First-principles data

GFN1-xTB (tight binding) run on Ga8As7P in P3m1, -1.6% biaxial strain in the (0001) plane finished: lowest zone-center optical phonon frequency (negative if imaginary) = 25.23 cm-1
MACE-MPA-0 (machine-learned potential) run on AgAlMn2O6 (silver aluminum manganese oxide) in P4/mmm finished: lowest zone-center optical phonon frequency (negative if imaginary) = -341.3 cm-1
PET-OMat-S (machine-learned potential) run on Hf2ZrV2O10 in R3m finished: lowest zone-center optical phonon frequency (negative if imaginary) = 74.10 cm-1
PET-MAD-S 1.6 (machine-learned potential) run on CdZnSeTe in R3m, (0001)-plane biaxial strain: -1.6% finished: lowest zone-center optical phonon frequency (negative if imaginary) = 41.19 cm-1
MACE-MPA-0 (machine-learned potential) run on LuYTi2O6 (lutetium yttrium titanium oxide) in P4/mmm finished: lowest zone-center optical phonon frequency (negative if imaginary) = -150.4 cm-1
DFT (PBEsol) run on WO2 (tungsten oxide), ultrathin sheet finished: lowest zone-center optical phonon frequency (negative if imaginary) = 490.4 cm-1
MACE-MPA-0+D3(BJ) (machine-learned potential) run on Al8Se7S in Cm finished: lowest zone-center optical phonon frequency (negative if imaginary) = 24.22 cm-1
BKS (force field) run on α-quartz SiO2 in P3221, (0001)-plane biaxial strain: +2% finished: lowest zone-center optical phonon frequency (negative if imaginary) = 158.5 cm-1
DFT (PBE) run on AuAlAsCl in R3m finished: lowest zone-center optical phonon frequency (negative if imaginary) = -45.91 cm-1
optB88-vdW run on SnWS2Se2 in P3m1 finished: lowest zone-center optical phonon frequency (negative if imaginary) = 22.17 cm-1
PBE+D3(BJ) run on fluorite CaF2, under uniaxial strain of -0.5% in the [001] direction finished: lowest zone-center optical phonon frequency (negative if imaginary) = 248.1 cm-1
DFT (PBEsol) run on Ni2GeNb in Pmmn finished: lowest zone-center optical phonon frequency (negative if imaginary) = 78.76 cm-1